According to PBE, monoclinic Ba2SrCdFe2O6 in No. 12 has a mean distance from Sr to its 8 nearest neighbours of 2.721 Å and a mean distance from Ba to its 8 nearest neighbours of 2.802 Å.